First-principles data

crystal; space group; case; method; result
NbMnSi; P-62m; -; DFT-r2SCAN; "density 6.78 g/cc; E_compound − E_competing phases 11 meV/atom; crystal binding energy relative to isolated atoms 5.38 eV/atom; DOS(EF) 0.56 per eV per atom"
ScZrRu4Al4; Cmmm; -; DFT-r2SCAN; "density 7.17 g/cc; E_compound − E_competing phases -9 meV/atom; crystal binding energy relative to isolated atoms 5.68 eV/atom; DOS(EF) 0.39 per eV per atom"
strontium orthogermanate (Sr2GeO4); I4/mmm; -; r2SCAN+rVV10; "density 5.75 g/cc; E_compound − E_competing phases 49 meV/atom; crystal binding energy relative to isolated atoms 5.49 eV/atom"
Ti2InO; P63/mmc; -; r2SCAN+rVV10; "density 6.67 g/cc; crystal binding energy relative to isolated atoms 5.31 eV/atom; DOS(EF) 0.681 per eV per atom"
VMo7PdAu3; P42mc; -; DFT-r2SCAN; "density 12.51 g/cc; E_compound − E_competing phases 225 meV/atom; crystal binding energy relative to isolated atoms 4.72 eV/atom; DOS(EF) 0.61 per eV per atom"
AlVO4; R-3; -; r2SCAN+rVV10; "density 3.35 g/cc; E_compound − E_competing phases 111 meV/atom; crystal binding energy relative to isolated atoms 6.13 eV/atom"
YAgGe2Se4; Fmm2; -; DFT-r2SCAN; "density 5.75 g/cc; E_compound − E_competing phases 68 meV/atom; crystal binding energy relative to isolated atoms 3.88 eV/atom"
VSiAs; Pnma; -; DFT-PBEsol; "density 6.10 g/cc; E_compound − E_competing phases 43 meV/atom; DOS(EF) 0.18 per eV per atom"
Al2W3N6; P6_322; -; DFT-r2SCAN; "density 10.73 g/cc; crystal binding energy relative to isolated atoms 6.40 eV/atom"
CuCo2O3(OH); P21/m; no spin; r2SCAN+U; density 5.81 g/cc
NaCa6GdF16; P-6m2; -; DFT-r2SCAN; "density 4.12 g/cc; E_compound − E_competing phases 183 meV/atom"
Ta49Si15; P1; -; DFT-r2SCAN; "density 14.25 g/cc; E_compound − E_competing phases 39 meV/atom; crystal binding energy relative to isolated atoms 7.60 eV/atom; DOS(EF) 0.57 per eV per atom"
CsRbPdGe2; Pmma; -; r2SCAN+rVV10; "density 4.69 g/cc; E_compound − E_competing phases 108 meV/atom; crystal binding energy relative to isolated atoms 3.08 eV/atom; DOS(EF) 0.37 per eV per atom"
Hf2Co; Fd-3m; -; DFT-r2SCAN; "density 12.91 g/cc; E_compound − E_competing phases 85 meV/atom; crystal binding energy relative to isolated atoms 6.01 eV/atom; DOS(EF) 0.80 per eV per atom"
ScPdAl; Pnma; -; DFT-r2SCAN; "density 5.62 g/cc; crystal binding energy relative to isolated atoms 4.80 eV/atom; DOS(EF) 0.446 per eV per atom"
SnTa2TeO10; P1; -; DFT-r2SCAN; "density 7.70 g/cc; E_compound − E_competing phases 23 meV/atom; crystal binding energy relative to isolated atoms 5.75 eV/atom"